First-principles data

r2SCAN run on La2Cu4AlSi3 (space group No. 115) finished: formation energy = -0.6 eV/atom